{"compound": "water-solvated [CuBr2(H2O)3] complex", "system": "SPY-5, doublet", "method": "B3LYP-D4/C-PCM with 12 explicit outer waters", "av. Cu–Br bond distance [angstrom]": 2.536, "mean Cu–O(H2O) bond length [angstrom]": 2.073, "count of donated hydrogen bonds to outer-sphere water": 6, "number of H-bonds accepted from outer-shell waters": 5}